Within r2SCAN on r2SCAN+rVV10 geometries, an N atom (in C6H14N; bonded to 2 C, and to 2 Zn of the surface) of the adsorbed product of the step SiH3* → SiH2* + H* (earlier: SiH3(NiPr2) dissociates at its bond to NiPr2) on bare wurtzite ZnO(10-10) surface (coverage 0.75 × 10¹⁴ cm⁻²) (remark: the product may have lower forms) is found to have a Bader charge of N (ground state) of -1.16 e, a Bader charge of N (with the core hole, counting its charge) of -1.16 e and an adsorbate's gain of Bader electrons with the core hole (which overstates the charge transfer) of 0.38.
An Ag-for-Ti substitution in tetragonal BTO (P4mm) (μ<sub>i</sub> = μ<sub>i</sub>(pure element) for every species) was studied in r2SCAN with HSE06 band edges (remark: the perfect host is probably unstable at 0 K; not checked against measurements), where its formation energy with Fermi level in mid gap equals 10.28 eV and its most stable charge with Fermi level in mid gap equals -2 e.
A complex of a F-for-C substitution and a Ga-for-Si substitution in 4H-silicon carbide (4H, charge +2, sites Si[4 C, 1.89–1.90 Å] and C[4 Si, 1.89 Å]) was studied in r2SCAN meta-GGA (remark: such values missed their lab check), where its initial-state C 1s binding-energy shift from the perfect crystal (one atom 3.9 Å from the defect's centre, the lower in value of 2 sorts there) equals 0.94 eV, its initial-state C 1s binding-energy shift from the perfect crystal (one atom 3.9 Å from the defect's centre, the higher in value of 2 sorts there) equals 1.02 eV and its initial-state C 1s binding-energy shift from the perfect crystal (one atom 4.0 Å from the defect's centre) equals 1.08 eV.
An I-for-Se substitution in cubic Zn<sub>4</sub>SeS<sub>3</sub> (P-43m) (chemically ordered alloy) was studied in r2SCAN with HSE06 band edges (remark: this method missed its lab check), where its highest stable charge equals 1 e and its lowest stable charge equals 0.00 e.
An O atom (neighbours In at 2.05 Å (which has 6 O), In at 2.12 Å (6 O), In at 2.17 Å (6 O), In at 2.65 Å (5 O); 2.75 Å from the defect) at an O vacancy (charge 0; the missing O was bonded to 2 In and 1 Ga; nearest metals In at 1.6 Å, Ga at 1.7 Å, In at 2.6 Å, In at 3.3 Å and In at 3.6 Å) in amorphous In-Ga oxide (In:Ga = 2:1) (1 eV broadening, energy scale calibrated to ZnO's measured peak) was studied in r2SCAN with a full core hole (remark: not checked against measurements; a learned potential made the glass), where its peak cross-section of the O K-edge absorption (1st of 3 peaks) equals 1.03 Mb, its peak cross-section of the O K-edge absorption (2nd of 3 peaks) equals 0.65 Mb and its peak cross-section of the O K-edge absorption (3rd of 3 peaks) equals 0.71 Mb.
the reaction TaCp2* + H* → Ta(Cp)* + CpH* on N-terminated ε-TaN(10-11) was studied in optB88-vdW//rev-vdW-DF2 (remark: the same calculation in rev-vdW-DF2 missed its lab check; the barrier may be far too high, as the path may not begin at the reactant's lowest pose), where its activation barrier from the separately adsorbed reactants equals 3.26 eV.
Within transition-state theory on RPBE with PBEsol's prefactor, a Pt adatom on Mo(100) (remark: the same calculation in r2SCAN+rVV10 missed its lab check on barriers) is found to have a rate per path of hopping in the second easiest direction (25 °C) of 1.1 s⁻¹, a rate per path of hopping in the second easiest direction (100 °C) of 330 s⁻¹, a rate per path of hopping in the second easiest direction (250 °C) of 210000 s⁻¹ and a rate per path of hopping in the second easiest direction (400 °C) of 7.7e+06 s⁻¹.
Within r2SCAN meta-GGA, Co replacing Si at the (211) twin in C11b-structured MoSi<sub>2</sub> (Si substitutional site, 2.5 Å off the boundary plane, 1 solute/0.85 nm²) (remark: not checked against measurements) is found to have a segregation energy from a substitutional site in bulk MoSi2 (negative if bound) of -0.46 eV.
Within rev-vdW-DF2//r2SCAN+rVV10, the etch step (*Ge)2GeI2 + HI(g) → (*Ge)GeI3 + *GeH (HI breaking the Ge-Ge back bond; once the site has reacted with 1 HI) on dimerized Ge(100)-(2×1) with one terminal Ge-H bond per dimer atom (1.28 nm² surface cell) (remark: not checked against measurements) is found to have an adsorption energy before reaction (negative if bound) of -0.27 eV and a reaction energy (from the separated reactants to the product) of -0.45 eV.
Within r2SCAN on HSE06 geometries, F on O's site next to Zn on In's site in bixbyite In2O3 (Ia-3) (charge +1, spin 1/2, on the In site with 6 O at a mean 2.19 Å, about C1 symmetry, nucleus: In with 6 O at 2.12 to 2.38 Å, 2.38 Å from the atom with the most spin) is found to have a quadrupole coupling eQVzz/h of ¹¹⁵In of -110 MHz and a net spin on the atom (in its Voronoi cell) of -0.003 electrons.
Within RPBE, Hf grain-boundary diffusion in the Σ = 11 (113)[1-10] symmetric tilt GB of FCC Ir (remark: the same calculation in r2SCAN missed its lab check) is found to have an energy of the substitutional Hf above the most stable state of Hf there of 0.00 eV and an energy of the pair of substitutional Hf and a vacancy on Ir sites above the most stable state of Hf there of 0.75 eV.
Be substituting for Ti at the I2 intrinsic stacking fault on (0001) in hexagonal titanium (P6<sub>3</sub>/mmc) was studied in RPBE on r2SCAN geometries (remark: not checked against measurements), where its segregation energy (on the site nearest the fault plane, negative if bound) equals -0.080 eV and its segregation energy (on the lowest site near the fault, negative if bound) equals -0.086 eV.
Within r2SCAN meta-GGA, vacancy-assisted Os migration in cubic Mo<sub>3</sub>Al (Pm-3n) (replacing molybdenum, with a molybdenum-site vacancy as its partner) (remark: this method missed its lab check; an upper bound) is found to have an activation energy of diffusion at a fixed vacancy concentration of 3.16 eV.
A Ga atom (bonded to 5 O; 2.91 Å from the defect) at an O vacancy holding two H (charge +2; as one H on metal and a hydroxyl; the missing O was bonded to 2 In and 1 Ga; nearest metals Ga at 1.9 Å, In at 2.3 Å, In at 2.4 Å, In at 3.4 Å and Ga at 3.5 Å) in amorphous In-Ga mixed oxide with a molar In-to-Ga ratio of 1:2 was studied in HSE06 on r2SCAN geometries (remark: such values missed their lab check; a learned potential made the glass; includes a lasting rearrangement of the glass; the sign means little, as η is near 1), where its quadrupole coupling C_Q of ⁷¹Ga equals 20.0 MHz.
Within r2SCAN+rVV10 on rev-vdW-DF2 geometries, an ordered monolayer of the phosphonic acid C6H7O3P (R-PO(OH)2 → RPO3* + H2, R = phenyl) on bare Pt(111) substrate (remark: this kind of calculation missed its lab check) is found to have a packing density with the lowest energy per molecule (out of 3.75, 4.28 and 5) of 5.00 molecules/nm².
Within ωB97M-V//r2SCAN+rVV10, the ligand transfer F* + SiCl(CH3)3 → Cl* + SiF(CH3)3, which hands Cl to a top Mg atom (originally bonded to 5 F) on MgF<sub>2</sub>(110) surface (1.58 nm² surface cell) (remark: not checked against measurements) is found to have an energy of the most strongly bound state found (relative to the separated reactants) of -1.44 eV.
An O atom (bonded to 4 In; 3.42 Å from the defect) at an O vacancy with one H 2.6 Å away (charge -1; as H on metal; the missing O was bonded to 3 In; the metals nearest to the vacant site are In at 1.9 Å, In at 2.2 Å, In at 2.3 Å, In at 2.9 Å and Zn at 3.2 Å) in amorphous InGaZnO_x (In/Ga/Zn molar ratio 10/1/1) was studied in r2SCAN meta-GGA (remark: not checked against measurements; a learned potential made the glass; it may ionize in a larger cell; metals trap two of the electrons, and in HSE06 such forms are almost never as stable as charge +1; without the cell's charged background, about 0.2 eV higher per unit of positive charge; with the core hole its sign may differ), where its initial-state O 1s binding-energy shift (relative to its element's mean in the defect-free film) equals 0.08 eV and its initial-state O 1s binding-energy shift (relative to the same atom without the defect) equals -0.04 eV.
Within r2SCAN meta-GGA, P at a vacancy trap on the Co sublattice of cubic cobalt aluminide (Pm-3m) (P adjacent to 8 Al and 6 Co) (remark: not checked against measurements; run without spin, though r2SCAN would give the crystal moments; the small cell strains the interstitial, raising its energy) is found to have a binding energy of interstitial P to the vacancy (positive if they attract, without zero-point energy) of 4.64 eV and a binding energy of interstitial P to the vacancy (positive if they attract, with zero-point energy) of 4.68 eV.
Within DFT (PBEsol), cubic cobalt (Fm-3m) (tensile loading in the [111] direction, uniaxial stress state) (remark: past the first instability in PBEsol) is found to have a volume change (at 12.5% tensile strain) of 8.4 %, a volume change (at 15% tensile strain) of 10.2 %, a volume change (at 17.5% tensile strain) of 12.0 %, a volume change (at 20% tensile strain) of 13.9 %, a volume change (at 22.5% tensile strain) of 15.8 % and a volume change (at 25% tensile strain) of 17.7 %.
Within RPBE//r2SCAN+rVV10, the etch step (*N)2(*NH)SiF + CHF3(g) → (*N)2SiF2 + *NH(CHF2) (CHF3 breaking the Si-N back bond (to *NH)) on amorphous Si3N4 with 4.3 F and 4.3 NH per nm² (at the Si that starts bonded to F at 1.59, N at 1.69, N at 1.80 and N at 1.84 Å, whose 1.69 Å bond breaks, 1.16 nm² cell) (remark: not checked against measurements; its edge-sharing tetrahedra may be unusually reactive; one patch of a glass that a learned potential made; one site of one small amorphous model; other bonds change too; the surface is metastable, as it has a lower form) is found to have a reaction energy (from the separated reactants to the product) of -2.19 eV.
Within r2SCAN+rVV10, molybdenum on the aluminum site near the a-Al<sub>2</sub>O<sub>3</sub>/1L-MoS<sub>2</sub> interface (a-Al<sub>2</sub>O<sub>3</sub> side, 2.9 Å from interface 1, site with 4 O nearest neighbors) (remark: one site in one model; one charge is only metastable; the glass itself may hold the carrier; the same calculation in HSE06 missed its lab check) is found to have a transition level above valence band of monolayer MoS2 (+3/+2) of -0.09 eV.
gaseous Sc(NH2)(NEtMe)2 (name: amidobis(ethylmethylamido)scandium) was studied in G0W0@ωB97X-D3(BJ)//ωB97X-D3(BJ) (remark: not checked against measurements), where its binding energy of occupied level 1 (counted from the highest, with levels of like energy grouped) equals 7.8 eV, its binding energy of occupied level 2 (counted from the highest, with levels of like energy grouped) equals 8.0 eV, its binding energy of occupied level 3 (counted from the highest, with levels of like energy grouped) equals 8.9 eV, its binding energy of occupied level 4 (counted from the highest, with levels of like energy grouped) equals 10.4 eV, its binding energy of occupied level 5 (counted from the highest, with levels of like energy grouped) equals 10.6 eV and its binding energy of occupied level 6 (counted from the highest, with levels of like energy grouped) equals 11.9 eV.
Within PBEsol on rescaled r2SCAN geometries, O at a vacancy trap on the N sublattice of trigonal divanadium nitride (P-31m) (the lowest of the inequivalent N sites, O coordinated by 6 V, vacancy formation included, O supplied by H<sub>2</sub>O releasing H<sub>2</sub>, removed N to the pure element) (remark: not checked against measurements) is found to have a solution energy (without zero-point energy) of 1.98 eV and a solution energy (with zero-point energy from r2SCAN) of 1.77 eV.
Within r2SCAN+rVV10, a gain peak (mostly the O-H stretch of hydrogen-bonded OH bonded to two Hf) in the infrared difference spectrum (after less before, reacting groups only, field normal to the surface, 20 cm-1 line width) of the step O-H* + O-HfCl3* → (O)2HfCl2* + HCl (earlier: HfCl4 binds at O-H and loses Cl as HCl) on amorphous HfO2 with 6.7 OH per nm² (1.2 nm² cell) (remark: such values missed their lab check in r2SCAN+rVV10; one small patch, and a learned potential made the glass; the product may have lower forms) is found to have a harmonic wavenumber of 3561 cm-1.